amorphous GaZnO_x (Ga/Zn = 2/1), O atom (of a hydroxyl; neighbours Zn at 1.91 Å (which has 4 O), Zn at 1.95 Å (4 O), Zn at 2.07 Å (4 O); H at 1.017 Å; 1.02 Å from the defect) at interstitial H (charge +1; as a hydroxyl; nearest metals Zn at 2.2 Å, Zn at 2.4 Å, Zn at 2.5 Å, Ga at 2.7 Å and Zn at 2.9 Å), spectral broadening 1 eV, measured ZnO peak used as the energy calibration standard by LAK with a full core hole on r2SCAN geometries (remark: not checked against measurements; a learned potential made the glass) -> σ_peak (O K-edge absorption, 1st of 2 peaks) 1.42 Mb, O K-edge absorption cross section at the 2nd of 2 peaks 0.46 Mb
bare Pnma-NiSi(010) (shortest cell edge along b), C atom (bonded to H, 2 C and Hf; one of 5 alike) of intact adsorbed HfCp(NMe2)3, surface concentration Γ = 0.44 nm⁻² by r2SCAN ΔSCF on r2SCAN+rVV10 geometries (remark: its lab check passed, but had no case like this; the thin slab distorts; the surface is metastable, as it has a lower form; a charge-transfer final state, so the main line may lie higher) -> binding energy of the C 1s photoemission line (zero at the Fermi level, calibrated using one measured line) 285.30 eV
gaseous BF(OH), name: fluoro(hydroxo)boron by binary-encounter-Bethe (BEB) theory on G0W0 levels//ωB97X-D3(BJ) (remark: not checked against measurements) -> electron-impact total ionization cross section (TICS) at 70 eV 4.58 Å², electron-impact total ionization cross section (TICS) at 100 eV 4.74 Å², electron-impact total ionization cross section (TICS) at 200 eV 4.14 Å², electron-impact total ionization cross section (TICS) at 500 eV 2.63 Å², electron-impact total ionization cross section (TICS) at 1000 eV 1.65 Å²
vitreous Hf2Si2O5N2, reaction Si-N + HCl → Si-Cl + H-N of one molecule with one Si-N bond, one 1.7 Å Si-N bond singled out for a low TS, attacked Si center bearing 3 O and 1 N, outgoing N attached to 2 Si and 2 Hf with its other bonds 88°, 121° and 142° from the one that breaks by transition-state theory on r2SCAN+rVV10 (remark: not checked against measurements; a learned potential made the glass; the highest of 2 saddles; includes the molecule's move from another atom, where it may react more easily; the attacked bond doesn't fully break; no tunnelling or back reaction) -> pre-exponential factor including the ZPE term at 25 °C (log10 of the value in s⁻¹) 13.3, pre-exponential factor including the ZPE term at 400 °C (log10 of the value in s⁻¹) 13.0, pre-exponential factor including the ZPE term at 900 °C (log10 of the value in s⁻¹) 12.9
freestanding (011)-oriented antipolar Pbca Hf0.5Zr0.5O2 thin film with a thickness of 8 cation layers, indices in the a, b, c = 10.0, 5.2, 5.1 Å setting, Hf/Zr alternating plane by plane, after adsorption of 6 H2O per side per 73 Å² cell by one-shot HSE06 on r2SCAN+rVV10 orbitals and geometries (remark: not checked against measurements; some molecules are loosely bound and turn easily; sensitive to the arrangement of H) -> change in ionization potential relative to the bare film (from the bulk VBM, averaged over both surfaces) -0.84 eV
hexagonal La2O3, Hf–vacancy complex (Hf_La–Vac_O), charge -3, spin 1, on the O site with 4 La at a mean 2.39 Å, about Cs symmetry, nucleus: La with 6 O at 2.38 to 3.01 Å, with the most spin by PBEsol on HSE06 geometries (remark: the ground state is unsure) -> spin density integrated over the atom's Voronoi cell 0.347 electrons
cubic ZnSe, vacancy–H complex (Vac_Se–H_i), charge -1, C2v symmetry, local vibrational mode: the highest of 3, an asymmetric Zn-H-Zn stretch by r²SCAN (remark: the cell may be too small) -> fractional contribution of the defect's hydrogen atom to the kinetic energy of the mode 0.99, angular deviation from ⟨110⟩ of the motion of the hydrogen atom in the defect 0 °
amorphous InGaO_x (In/Ga = 2/1), O atom (bonded to 3 In; 3.79 Å from the defect) at interstitial H (charge -1; as H on metal; nearest metals Ga at 1.7 Å, In at 1.9 Å, In at 2.9 Å, In at 3.2 Å and Ga at 3.6 Å) by r²SCAN (remark: not checked against measurements; a learned potential made the glass; usually not the lowest form at this charge; without the cell's charged background, about 0.2 eV higher per unit of positive charge; with the core hole its sign may differ) -> O 1s XPS binding energy shift (initial-state approximation) referenced to the mean of all O sites in the defect-free film -0.29 eV, change in the atom's initial-state O 1s binding energy on introducing the defect -0.04 eV
(2×1)-reconstructed Si(100) surface with one H per dimer atom, of which 5.1 per nm² are then replaced with I, recoil ejection of SiI from the surface, COM kick to SiI along the outward normal, 3 Si-Si bonds to slab, group's Si at depth 2.35 Å from topmost atom, A_cell = 1.18 nm², T = 0 K by r2SCAN molecular dynamics (remark: not checked against measurements) -> estimated outward translational energy of the desorbed Si atom after a recoil of 28.13 eV 1.37 eV, kinetic energy left in the outward centre-of-mass motion of SiI once free of the surface, estimated for a recoil of 33.15 eV 24.30 eV
baddeleyite (ZrO2), Ge–Mg complex (Ge_Zr–Mg_Zr), charge -1, spin 1/2, about C1 symmetry, nucleus: Zr with 7 O at 2.04 to 2.29 Å, 6.69 Å from the atom with the most spin by PBEsol on HSE06 geometries (remark: this charge is never the stable one; the isotropic part lacks core polarization) -> ⁹¹Zr dipolar hyperfine term T (A∥ = a_iso + 2T) -0.38 MHz
RuO2/o-Hf0.5Zr0.5O2/RuO2 stack in short circuit ((001)-oriented Pca2_1 film, O-terminated (100) electrodes), 8 cation planes thick, ordered alloy, rutile RuO2 strained to fit the film, abrupt single-domain model, polarization counted from cubic fluorite, polarized from bottom to top, with one O moved from the film's outermost layer into the electrode at the top interface, one per 79 Å², neutral cell by LDA on r2SCAN+rVV10 geometries (remark: the same calculation in r2SCAN+rVV10 missed its lab check; the film became distorted at an interface) -> energy with that O displaced into the electrode, relative to leaving it in place 4.78 eV
α-Ga2O3, Ga-site Fe, defect charge +2, spin moment 3 μ_B, concentration 1·10²⁰ cm⁻³, RTA solution at T = 300 K, neglecting scattering by free electrons and holes by PBEsol (partly with r2SCAN force constants) + T-matrix and Boltzmann transport (remark: the same calculation in r2SCAN missed its lab check on dopants that give free carriers; the defect's scattering is probably a little low; leaves out scattering by the defect's spin or reorientation) -> ν at 50% cumulative κ_L 2.4 THz, phonon mean-free-path threshold below which 50% of heat conduction occurs 65 nm
alpha-GaN, Ta interstitial defect, under the most favourable growth conditions for the dopant, Δμ_Ta = -1.4 eV relative to the elemental phase by r2SCAN with HSE06 band edges (remark: a lower state may be missing; not checked against measurements) -> defect formation energy of the -1 charge state for E_F at the valence band edge 14.62 eV
the reaction CH2C* → CHC* + H* on Al/Ru-terminated RuAl(110) by r2SCAN+rVV10//rev-vdW-DF2 (remark: the same calculation in rev-vdW-DF2 missed its lab check; the slab's lower magnetic state isn't used) -> energy barrier for the surface reaction from the adsorbed initial state 0.76 eV
gaseous ScCl2(NEt2), name: dichloro(diethylamido)scandium by ωB97M-V//ωB97X-D3(BJ) -> Sc 3d contribution to the orbital occupied by the extra electron at the optimized anion geometry 59 %, Sc 4s contribution to the orbital occupied by the extra electron at the optimized anion geometry 27 %, proportion of the additional electron's orbital in the relaxed negative ion not described by the free atoms' occupied shells 14 %, r_rms (added-electron orbital, anion at its optimized geometry) 1.7 angstrom
Zn substituting for one Ti atom 1.0 Å beneath the Si-terminated (021) surface of C49-TiSi2, a < c < b, off-site Zn after relaxation by rev-vdW-DF2 (remark: the real surface would probably be partly covered by its own adatoms) -> Zn z-coordinate relative to the top atoms of the clean slab (positive towards vacuum) 0.41 angstrom, displacement Δr of Zn from its nominal lattice site 1.99 angstrom, distance between Zn and the closest Si atom 2.41 angstrom, distance between Zn and the closest Ti atom 2.85 angstrom, q_Bader(Zn) 0.16 e, maximum relaxation distance of any host atom 0.20 angstrom
(001)Si/SiO2 structure, O atom (bonded to 1 Si at 1.60 Å and 1 Al at 1.68 Å with an angle of 121°; bonded to the added Al; 4.3 Å into the amorphous SiO2 from the interface) at a Si dangling bond (backed by three O) with Al in place of the Si (charge 0; 3.2 Å into the amorphous SiO2 from the interface) in a stack by HSE06 (remark: one small model of the interface) -> IAO partial charge on O in the ground state -0.95 e
zincite (ZnO), Cu–vacancy complex (Cu_Zn–Vac_Zn), total magnetic moment 4 μB for q = +1 and 3 μB for q = 0 by HSE06 (remark: the spin is unsure) -> configuration-coordinate difference ΔQ between the q = +1 and q = 0 equilibrium geometries 2.62 amu^½ Å, ΔR_max between charge states +1 and 0 0.19 angstrom
Mg3CdTe4 [P-43m], vanadium (V, which isn't a vacancy) on Mg's site, an ordered alloy by HSE06 (remark: this method missed its lab check) -> highest stable charge state 1 e, minimum stable charge q_min 0.00 e
amorphous InGaO_x (In/Ga = 1/5), O atom (bonded to 3 Ga at 1.84 to 1.98 Å), defect-free, melt-quenched sample 7 by r2SCAN with semicore states (remark: such values missed their lab check; a learned potential made the glass) -> ¹⁷O C_Q 5.02 MHz
BN, struck B lattice atom, h-BN structure, bonded to 3 N, 192-atom cell, 0 K, r2SCAN+rVV10 lattice parameters, PKA direction [0.37 -1 0.63 0.62] in four-index notation, 58° off-bond, 0.6 Å impact parameter on the N atom 4.1 Å ahead by r2SCAN molecular dynamics (remark: not checked against measurements) -> displacement threshold T_d for residual damage of any type 37.4 eV, TDE for Frenkel pair production (PKA or any other atom) 37.4 eV
H2 on Al/Ir-terminated IrAl(110) with 11.7 preadsorbed H atoms/nm², A = 1.02 nm² by rev-vdW-DF2 -> net Bader charge of the adsorbate -0.01 e, adsorption-induced work function shift Δφ -0.02 eV, maximum harmonic vibrational wavenumber of the adsorbate 4279 cm-1
gas-phase adduct of RuCl2(CO)3 with SiH3N(CH3)2 preceding ligand exchange to Ru(N(CH3)2)Cl(CO)3 and SiH3Cl, S = 0 by PBE0-D3(BJ)//ωB97X-D3(BJ) (remark: not checked against measurements) -> H_rel (298 K, separated reactants as zero) -127.2 kJ mol⁻¹
Si dangling bond (Ge, O, Si back bonds) near the interface in HfO2/SiO2/Si0.5Ge0.5(001) strained to match Si, 0.4 Å into the Si0.5Ge0.5 from interface 4, the lower (001) face of Si0.5Ge0.5 against SiO2, total charge 0, reaction: Si• + H2O → Si-OH + H by HISS (remark: one path at one site in one model; the released atom ends up bonded, not free; not checked against measurements) -> activation energy of the reverse reaction 1.79 eV